Calculated properties

Calculations on trigonal Ca2RuIn (P3m1, No. 156) with r²SCAN yield a volume per atom of 27 Å³ per atom.
With r²SCAN, we obtain for orthorhombic zinc aluminum sulfide (Cmc21, No. 36) a heat of formation of -1.1 eV atom⁻¹.
With DD-r2SCANH with spin-orbit coupling, we obtain for tetragonal thallium indium telluride a calculated Eg of 1.0 eV. Measurements on it find a band gap of 0.86 eV (indirect).
With r²SCAN, we obtain for Cs3CdO2(NO3) (P-1) a shear modulus of elasticity of 6 GPa and a modulus of elasticity of 16 GPa.
With r2SCAN+rVV10, we obtain for zinc-blende boron bismuthide a volume per atom of 20 Å³ per atom.
Calculations on orthorhombic Mg3CrN4 (Pmn21, No. 31) with r²SCAN yield a heat of formation of -0.9 eV atom⁻¹.
With r2SCAN+rVV10, we obtain for monoclinic Co3Sn3As4 (P21/c, No. 14) (remark: the magnetic order is undecided) a largest atomic magnetic moment of 0.30 μB, a μ_0M_s of 0.00 T, a modulus of the electron spin polarization P(EF) of 0.00 % and an energy gain of the FM state over the most stable alternative spin configuration of -1 meV per magnetic atom.
Calculations on tetragonal BaLa3Mn4O12 (I4/mmm, No. 139) with r²SCAN yield a calculated density of 6.76 g cm⁻³, a formation energy with respect to competing phases of 10 meV/atom, a cohesive energy of 5.94 eV atom⁻¹ and a total DOS at the Fermi energy of 0.08 per eV per atom.
With r²SCAN, we obtain for tetragonal Ba3IrO5 (P4bm, No. 100) a calculated Eg of 1.1 eV.
Calculations on a (110)-oriented cubic Ca2CrH6 surface (Fm-3m, No. 225) with r²SCAN yield a work function φ of 2.5 eV.
Calculations on tetragonal LaMnCo8Si4 (I4/mcm, No. 140) with r²SCAN yield a calculated Eg of 0.0 eV.
Calculations on orthorhombic SrCu3SbO5 (P2221, No. 17) with r²SCAN yield a calculated Eg of 0.2 eV.